{"formula": "MoReIr2", "sg": "Pmm2", "xc": "DFT-r2SCAN", "current spin polarization P (majority minus minority) [%]": 0.00, "smallest unscreened plasma frequency for any polarisation direction [eV]": 5.46, "largest principal value of the plasma frequency tensor [eV]": 6.89, "product of bulk resistivity and electron mean free path [10⁻¹⁶ Ω m²]": 8.9, "ρ × λ (best axis) [10⁻¹⁶ Ω m²]": 7.1, "ρλ figure of merit along the least favorable axis [10⁻¹⁶ Ω m²]": 12.7}
{"formula": "Ta2ReFeAl2", "sg": "Cmcm", "xc": "DFT-r2SCAN", "current spin polarization P (majority minus minority) [%]": -3, "smallest unscreened plasma frequency for any polarisation direction [eV]": 2.56, "largest principal value of the plasma frequency tensor [eV]": 3.74, "product of bulk resistivity and electron mean free path [10⁻¹⁶ Ω m²]": 17.1, "ρ × λ (best axis) [10⁻¹⁶ Ω m²]": 12.3, "ρλ figure of merit along the least favorable axis [10⁻¹⁶ Ω m²]": 22.4}
{"formula": "RhBe", "sg": "Pm-3m", "xc": "DFT-r2SCAN", "current spin polarization P (majority minus minority) [%]": 0.00, "smallest unscreened plasma frequency for any polarisation direction [eV]": 8.86, "largest principal value of the plasma frequency tensor [eV]": 8.86, "product of bulk resistivity and electron mean free path [10⁻¹⁶ Ω m²]": 5.5, "ρ × λ (best axis) [10⁻¹⁶ Ω m²]": 5.5, "ρλ figure of merit along the least favorable axis [10⁻¹⁶ Ω m²]": 5.5}
{"formula": "AcAl4", "sg": "P-6m2", "xc": "DFT-r2SCAN", "current spin polarization P (majority minus minority) [%]": 0.00, "smallest unscreened plasma frequency for any polarisation direction [eV]": 4.86, "largest principal value of the plasma frequency tensor [eV]": 4.86, "product of bulk resistivity and electron mean free path [10⁻¹⁶ Ω m²]": 16.3, "ρ × λ (best axis) [10⁻¹⁶ Ω m²]": 16.2, "ρλ figure of merit along the least favorable axis [10⁻¹⁶ Ω m²]": 16.5}